Computed values

- OH-terminated α-cristobalite SiO2(101) bearing 4.9 single Si–OH groups per square nanometer, Si atom (in C6H15O3Si; bonded to 3 O, and to O of the surface) of the adsorbed product of the step O-H* + Si(OEt)4 → O-Si(OEt)3* + EtOH, 0.61 nm⁻² coverage: r²SCAN+rVV10 (remark: the product may have lower forms) smallest bond length d(Si–O) 1.61 Å, length of the longest silicon–oxygen bond 1.63 Å, Si(adsorbate)-O(surface) bond distance 1.61 Å, height relative to the topmost heavy atom of the surface before adsorption 1.2 Å